First-principles data

Q: What does r2SCAN give for LuMg2MnH8 [P-3m1]?
A: The E(VB) − E(VB−1) is 0.00 eV.

Q: What does r2SCAN give for Ti2CuGa3 [Fmmm]?
A: The Re(ε) at 633 nm is 4.4 and the imaginary part of the dielectric constant at a wavelength of 633 nm is 15.

Task: estimate the HSE06 result for BaZnInBi₂ [C2/m].
Answer: calculated band gap in the presence of spin-orbit coupling 0.00 eV

Q: What does r2SCAN give for Sc₄Nb₂Ga₃N₃ [C2/c]?
A: The bare plasma frequency ω_pl is 2.83 eV, the square root of the mean-square Fermi velocity is 4.46 ×10⁵ m/s, the ρλ is 29.0 ×10⁻¹⁶ Ω m², the plasma frequency along the direction where it is lowest is 1.06 eV, the max. plasma freq. is 3.47 eV and the product of bulk resistivity and mean free path (ρ_0λ) along the optimal axis is 19.6 ×10⁻¹⁶ Ω m².

Task: estimate the r2SCAN result for Zr₄ZnC₃ [P6₃/mmc].
Answer: principal EFG component V_zz at the Zn site -11.6 ×10²¹ V/m², EFG asymmetry parameter η at the Zn site 0.00, magnitude of the Zn quadrupole coupling constant 34.1 MHz and highest Zn NQR frequency 10.2 MHz

Task: estimate the r2SCAN result for Cs₂CdZnF₆ [Fm3̄m].
Answer: cell volume per atom 16 Å³/atom

Task: estimate the r2SCAN result for YCuZn₂ [Cmcm].
Answer: Re(ε) at 633 nm -2.5 and imaginary part of the dielectric constant at a wavelength of 633 nm 22

Task: estimate the r2SCAN+U+rVV10 result for RuVCl₆ [P31m].
Answer: second-order elastic constant C11 26.2 GPa, second-order elastic constant C12 6.6 GPa, second-order elastic constant C13 5.0 GPa, second-order elastic constant C33 101 GPa, second-order elastic constant C44 3.7 GPa and second-order elastic constant C15 0.1 GPa

Task: estimate the r2SCAN result for Ba2AgIn3Al4 [P-4m2].
Answer: principal EFG component V_zz at the Ba site -3.14 ×10²¹ V/m², EFG asymmetry parameter η at the Ba site 0.85, magnitude of the Ba quadrupole coupling constant 17.9 MHz, highest Ba NQR frequency 9.97 MHz, principal EFG component V_zz at the Ag site -4.22 ×10²¹ V/m² and EFG asymmetry parameter η at the Ag site 0.00

Q: What does r2SCAN+rVV10 shifted to the HSE06 gap give for Na₂Sr₂USe₆ [C2/m]?
A: The calculated absorption onset relative to the band gap is 0.39 eV, the direct optical absorption onset E_onset at 10 μm⁻¹ is 2.41 eV, the α_dir(589 nm) is 0.35 per μm and the ideal solar cell efficiency η (thickness L = 0.5 μm, direct absorption) is 16.7 %.

Task: estimate the r2SCAN result for Rh₂CuGa [Fm3̄m].
Answer: cell volume per atom 13 Å³/atom

Task: estimate the r2SCAN result for Hf₂TiAg [P4/mmm].
Answer: bandwidth of hyperbolic dispersion 0.00 eV and average interband contribution to Im(ε) in the 800–2500 nm range 38

Task: estimate the r2SCAN result for CeCr2Si2C [P4/mmm].
Answer: logarithmic volume derivative of the magnetic moment 3.04 and inverse volume compressibility 138 GPa

Q: What does r2SCAN give for LaAlSn₂ [P4/mmm]?
A: The unscreened plasma energy of the conduction electrons is 6.07 eV, the minimum Drude plasma frequency over polarization directions is 5.72 eV, the lowest plasmon energy ħω_pl is 13.48 eV, the plasmonic quality factor −ε_1/ε_2 at 633 nm is 0.89, the solar absorptance of an opaque sample is 25 % and the daylight transmittance of a 10 nm film is 22 %.

Q: What does r2SCAN give for HfZrTa₂Sn₂ [I4mm] (remark: metallic, and in good metals electrons carry most of the heat)?
A: The bulk-to-shear modulus ratio is 3.24, the longitudinal sound velocity is 4.15 km s⁻¹, the speed of sound (transverse waves) is 1.94 km s⁻¹, the average speed of sound is 2.18 km s⁻¹, the θ_D is 236 K and the minimum lattice thermal conductivity κ_min is 0.59 W m-1 K-1.

Task: estimate the r2SCAN result for TiW [I4/mmm].
Answer: Re(ε) at 633 nm -2.0 and imaginary part of the dielectric constant at a wavelength of 633 nm 17

Task: estimate the r2SCAN+rVV10 result for Na₂MgPuCl₈ [P2/m].
Answer: plutonium site moment 3.87 μ_B

Q: What does r2SCAN give for HfPd6Pt [P4/mmm]?
A: The ρλ along the worst axis is 12.9 ×10⁻¹⁶ Ω m².

Task: estimate the r2SCAN result for Rh₂ZrSn [Pmmn].
Answer: Rh 4d electron count per atom (filled states) 8.4, occupied Rh 4d band center relative to the Fermi level -2.89 eV, Zr 4d electron count per atom (filled states) 2.9, occupied Zr 4d band center relative to the Fermi level -3.15 eV, Sn 5s electron count per atom (filled states) 1.3 and occupied Sn 5s band center relative to the Fermi level -8.77 eV

Task: estimate the r2SCAN result for YPdAgIn [F-43m].
Answer: average atomic basin volume of yttrium from Bader analysis 14.8 Å^3, average atomic basin volume of palladium from Bader analysis 23.1 Å^3, average atomic basin volume of silver from Bader analysis 21.6 Å^3 and average atomic basin volume of indium from Bader analysis 21.0 Å^3

Q: What does r2SCAN give for WMo₈ [I4/mmm]?
A: The formation energy from the elements is 0.0 eV per atom.

Q: What does r2SCAN+U give for La2Mn3Sb3O14 [C2/m]?
A: The Sb 5s electron count per atom (filled states) is 0.7, the barycentre of the filled part of the Sb 5s band referenced to the valence band edge E_v is -9.58 eV, the Sb 5p electron count per atom (filled states) is 1.1, the barycentre of the filled part of the Sb 5p band referenced to the valence band edge E_v is -6.33 eV, the O 2p electron count per atom (filled states) is 5.0 and the barycentre of the filled part of the O 2p band referenced to the valence band edge E_v is -3.76 eV.

Q: What does HSE06 give for Rb5Pu2F12 [C2/m]?
A: The calculated minimum direct band gap is 0.27 eV.

Task: estimate the r2SCAN+U result for Ag₂FeF₆ [C2/m].
Answer: logarithmic volume derivative of the magnetic moment 0.06 and inverse volume compressibility 81.1 GPa

Q: What does r2SCAN give for MgCoSn₄ [I4/mcm]?
A: The size of the spin moment per cobalt atom with spin-orbit interaction included is 1.28 μ_B and the net spin moment with SOC is 1.15 μB per formula unit.

Q: What does r2SCAN+rVV10 give for CsLaCl₄ [Pnma]?
A: The cell volume per atom is 29 Å³/atom.

Task: estimate the r2SCAN result for Cs2Pu(PO4)2 [P-3m1].
Answer: electron effective mass for density of states calculations 16 mₑ, CB effective density of states at 300 K 1.6e+21 cm^-3, CB1–CB2 separation within the CBM spin channel 0.00 eV, hole eff. mass 2.5 mₑ, DOS effective mass m*_DOS (holes) 6.6 mₑ and effective valence band density of states (300 K) 4.2e+20 cm^-3

Q: What does r2SCAN give for Pr₂Pt₂In [P4/mbm]?
A: The Pr 5d electron count per atom (filled states) is 2.1, the occupied Pr 5d band center relative to the Fermi level is -2.75 eV, the Pt 5d electron count per atom (filled states) is 9.0, the occupied Pt 5d band center relative to the Fermi level is -3.20 eV, the In 5s electron count per atom (filled states) is 1.3 and the occupied In 5s band center relative to the Fermi level is -5.54 eV.

Task: estimate the r2SCAN result for YScHf₂As₄ [P2/m].
Answer: Y 4d partial density of states at the Fermi level per eV per Y atom 0.38, Sc 3d partial density of states at the Fermi level per eV per Sc atom 0.56, Hf 5d partial density of states at the Fermi level per eV per Hf atom 0.81, As 4s partial density of states at the Fermi level per eV per As atom 0.007 and As 4p partial density of states at the Fermi level per eV per As atom 0.11

Task: estimate the r2SCAN result for Mg₃Zn₂In [Cmmm].
Answer: Zn 3d electron count per atom (filled states) 10, occupied Zn 3d band center relative to the Fermi level -7.63 eV, In 5s electron count per atom (filled states) 1.6, occupied In 5s band center relative to the Fermi level -5.80 eV, In 5p electron count per atom (filled states) 3.4 and occupied In 5p band center relative to the Fermi level -3.17 eV

Task: estimate the r2SCAN+rVV10 result for Hg₂PCl [Pmma].
Answer: formation energy relative to the convex hull 38 meV per atom, cohesive energy per atom 1.96 eV per atom, mass density 7.30 g/cm^3 and E_form (SOC) -0.386 eV per atom

Task: estimate the r2SCAN result for Mg2Ni4C [I41/amd].
Answer: interband contribution to ε_2 at 3 eV 9.3 and interband contribution to ε_2 at 5 eV 5.8